substitutional P_Si near the interface of SiO₂ with an Si(001) substrate, at a depth of 7.8 Å in the Si from interface 1 / r2SCAN (remark: one site in one model; shallow levels aren't counted) / equilibrium charge state for any Fermi level position in the Si gap 1 e
amorphous 5:1:6 indium-gallium-zinc oxide, In atom (neighbours O at 1.99, 2.09, 2.12 and 2.49 Å; H at 1.77 Å; nearest metal Zn at 2.94 Å; 1.77 Å from the defect) at an O vacancy holding one H (charge +1; as H on metal; the missing O was bonded to 2 In and 2 Zn; nearest metals In at 1.8 Å, In at 2.1 Å, Zn at 2.4 Å, Zn at 2.7 Å and Zn at 2.9 Å) / r²SCAN ΔSCF (remark: not checked against measurements; a learned potential made the glass; includes a lasting rearrangement of the glass; without the cell's charged background, about 0.2 eV higher per unit of positive charge) / In 3d binding energy relative to the average for indium in the defect-free film 0.14 eV
amorphous 1:3:6 indium-gallium-zinc oxide, O atom (bonded to 1 In, 1 Ga and 1 Zn at 1.85 to 2.24 Å), quenched, defect-free, sample ID 6 / HSE06 on r²SCAN geometries (remark: such values missed their lab check; a learned potential made the glass) / ¹⁷O quadrupole coupling constant (C_Q) 5.72 MHz
molybdenum [Im3̄m], substitutional-interstitial Mn-N pair (Mn on the Mo site), cell with 108 lattice sites, defect–defect distance 2.16 Å, 4 bridging host atoms, N 5-fold coordinated to Mo / RPBE on rescaled r²SCAN geometries (remark: not checked against measurements; the functionals find different magnetic states; the interaction reaches far, so further shells and periodic images may matter) / pair binding energy (positive when binding is favorable) 0.142 eV